Computed values

polar Pca2₁ HfO2 with anion-site N at 3.12% and charge-compensating O vacancies at 1.56% of the O sites (stress-free, Hf32O61N2 cell, single domain, axis 1 the long one and 3 along the polarization as counted from fluorite) was studied in PBEsol (remark: not checked against measurements), where its d33 equals -1.3 pm/V, its d31 equals -2.2 pm/V, its d32 equals -1.8 pm/V, its d15 equals -1.9 pm/V, its d24 equals 7.6 pm/V and its effective piezoelectric coefficient d33,f of a clamped film along c equals -2.63 pm/V. Within r²SCAN, wurtzite AlN with 25% Sr and 25% Ti on the cation sublattice (stress-free, one quasi-random Al24Sr12Ti12N48 cell, single domain) (remark: the same calculation in r2SCAN+rVV10 missed its lab check) is found to have a d33 of 11.1 pm/V, a d31 of -4.0 pm/V, a d15 of -3.8 pm/V and an effective piezoelectric coefficient d33,f of a clamped film along c of 7.12 pm/V. Within PBEsol, wurtzite AlN with 2.08% Ti on the cation sublattice and 2.08% C on the anion sublattice (stress-free, one quasi-random Al47TiCN47 cell, single domain) (remark: the same calculation in r2SCAN+rVV10 missed its lab check) is found to have a d33 of 6.3 pm/V, a d31 of -2.6 pm/V, a d15 of -2.9 pm/V and an effective piezoelectric coefficient d33,f of a clamped film along c of 4.72 pm/V. Within r2SCAN+rVV10, wurtzite GaN with 4.17% Mg and 4.17% Si on the cation sublattice (stress-free, one quasi-random Ga44Mg2Si2N48 cell, single domain) (remark: this method missed its lab check) is found to have a d33 of 2.8 pm/V, a d31 of -1.5 pm/V, a d15 of -3.3 pm/V and an effective piezoelectric coefficient d33,f of a clamped film along c of 2.06 pm/V. wurtzite GaN:Ca (6.25% of cation sites) with compensating N vacancies (2.08% of N sites) (stress-free, one quasi-random Ga45Ca3N47 cell, single domain) was studied in r²SCAN (remark: the same calculation in r2SCAN+rVV10 missed its lab check), where its d33 equals 4.0 pm/V, its d31 equals -1.8 pm/V, its d15 equals -3.4 pm/V and its effective piezoelectric coefficient d33,f of a clamped film along c equals 3.00 pm/V. Y,Nb-codoped polar orthorhombic HfO2 (Pca2₁) with 3.12% Y and 3.12% Nb on the cation sites (stress-free, one quasi-random Hf30YNbO64 cell, single domain, axis 1 the long one and 3 along the polarization as counted from fluorite) was studied in r2SCAN+rVV10 (remark: not checked against measurements), where its d33 equals -2.1 pm/V, its d31 equals -2.9 pm/V, its d32 equals -1.9 pm/V, its d15 equals -2.5 pm/V, its d24 equals 6.9 pm/V and its effective piezoelectric coefficient d33,f of a clamped film along c equals -3.57 pm/V. polar o-ZrO2 with 6.25% of the cations replaced by Ti (stress-free, one quasi-random Zr30Ti2O64 cell, single domain, axis 1 the long one and 3 along the polarization as counted from fluorite) was studied in LDA (remark: not checked against measurements), where its d33 equals -3.5 pm/V, its d31 equals -2.1 pm/V, its d32 equals -3.1 pm/V, its d15 equals -3.5 pm/V, its d24 equals 9.6 pm/V and its effective piezoelectric coefficient d33,f of a clamped film along c equals -5.22 pm/V. Sc-doped wurtzite AlN with Sc on 45.8% of cation sites (stress-free, one quasi-random Al26Sc22N48 cell, single domain) was studied in r²SCAN (remark: uncertain, as one strain is very soft; functionals disagree widely), where its d33 equals 56.2 pm/V. Hf0.5Zr0.5O2:(Ga,F) in the polar Pca2₁ phase, 6.25% cation-site Ga and 3.12% anion-site F (stress-free, one quasi-random Hf15Zr15Ga2O62F2 cell, single domain, axis 1 the long one and 3 along the polarization as counted from fluorite) was studied in r²SCAN (remark: not checked against measurements), where its d33 equals -1.6 pm/V, its d31 equals -6.4 pm/V, its d32 equals -2.0 pm/V, its d15 equals -7.2 pm/V, its d24 equals 9.0 pm/V and its effective piezoelectric coefficient d33,f of a clamped film along c equals -3.75 pm/V. ZrO2:(Gd,F) in the polar Pca2₁ phase, 6.25% cation-site Gd and 3.12% anion-site F (stress-free, one quasi-random Zr30Gd2O62F2 cell, single domain, axis 1 the long one and 3 along the polarization as counted from fluorite) was studied in r2SCAN+rVV10 (remark: not checked against measurements), where its d33 equals -2.6 pm/V, its d31 equals -2.5 pm/V, its d32 equals -2.8 pm/V, its d15 equals -2.8 pm/V, its d24 equals 9.2 pm/V and its effective piezoelectric coefficient d33,f of a clamped film along c equals -4.34 pm/V. Within LDA, polar orthorhombic (Pca21) HfO2 with Lu on 6.25% of the cation sites and Nb on 6.25% of the cation sites (stress-free, one quasi-random Hf28Lu2Nb2O64 cell, single domain, axis 1 the long one and 3 along the polarization as counted from fluorite) (remark: not checked against measurements) is found to have a d33 of -2.5 pm/V, a d31 of -1.7 pm/V, a d32 of -1.8 pm/V, a d15 of -1.7 pm/V, a d24 of 8.0 pm/V and an effective piezoelectric coefficient d33,f of a clamped film along c of -3.72 pm/V. wurtzite AlN with 12.5% Be and 12.5% Ti on the cation sublattice (stress-free, one quasi-random Al36Be6Ti6N48 cell, single domain) was studied in r2SCAN+rVV10 (remark: this method missed its lab check), where its d33 equals 10.7 pm/V, its d31 equals -3.7 pm/V, its d15 equals -1.5 pm/V and its effective piezoelectric coefficient d33,f of a clamped film along c equals 7.51 pm/V.